Calculated properties

| crystal | symmetry | system | method | remark | germanium-73 hyperfine tensor eigenvalue closest to zero [MHz] | ⁷³Ge A-tensor principal component (second largest in magnitude) [MHz] | principal component of A(⁷³Ge) with the largest absolute value [MHz] |
|---|---|---|---|---|---|---|---|
| zinc blende Si₀.₅Ge₀.₅ | F4̄3m | substitutional Pt impurity at the Si site, an ordered alloy, charge +1, spin 1/2, about C3v symmetry, nucleus: Ge with 4 Si at 2.40 to 2.41 Å, 6.12 Å from the atom with the most spin, mean of 3 alike | HSE06 | sensitive to the k-mesh; the isotropic part lacks core polarization | -3.01 | -3.15 | -5.78 |
| diamond-cubic Ge | Fd-3m | C on Ge's site next to a vacancy of Ge, at the measured lattice, charge -2, spin 1, about Cs symmetry, nucleus: Ge with 4 Ge at 2.46 to 2.49 Å, 7.11 Å from the atom with the most spin, mean of 2 alike | HSE06 | the isotropic part lacks core polarization | -3.90 | -4.05 | -7.32 |